Simulation summary

crystal	space group	case	functional	remark	result	observed
magnesium cadmium nitride Mg2CdN2	I4/mmm, tetragonal	-	PET-OMat-S (machine-learned potential)	-	bulk modulus K 98 GPa	-
cadmium copper vanadium oxide CdCuVO4	Cm, monoclinic	-	PET-OMat-S (machine-learned potential)	without LO-TO splitting	highest-frequency Γ mode without LO–TO splitting 746 1/cm	-
alpha-PbO2-type SnO2	-	+2.4% biaxial strain in the (001) plane	r2SCAN	-	lowest zone-center optical phonon frequency (negative if imaginary) 143.2 1/cm; direction-averaged optical dielectric constant 4.325; n_avg (long-wavelength limit, mean over directions) 2.080	unstrained SnO2 (P42/mnm): refractive index = 2 (at 589 nm); unstrained SnO2 (rutile, P42/mnm): electronic permittivity = 3.92 (low temperature)
strontium nickel arsenide SrNi2As2	I4/mmm, tetragonal	+1.5% biaxial strain in the (100) plane	MACE-MPA-0 (machine-learned potential)	without LO-TO splitting	highest-frequency Γ mode without LO–TO splitting 190 1/cm	-
cadmium mercury zinc telluride CdHgZn2Te4	Cm, monoclinic	-	LDA	-	calculated VBM–CBM gap 0.40 eV	-
vanadium chromium boride VCrB2	Amm2, orthorhombic	-	GAM	-	DOS near E_F (about ±0.2 eV) 0.535 states/eV per atom; mean Fermi speed 3.564 10⁵ m/s	-
titanium fluoride TiF	R-3m, rhombohedral	at 6 GPa	LDA	-	DOS near E_F (about ±0.2 eV) 0.319 states/eV per atom; mean Fermi speed 1.754 10⁵ m/s	-
PdAuZn	I4mm	-	HSE06	without LO-TO splitting	highest-frequency Γ mode without LO–TO splitting 184 1/cm	-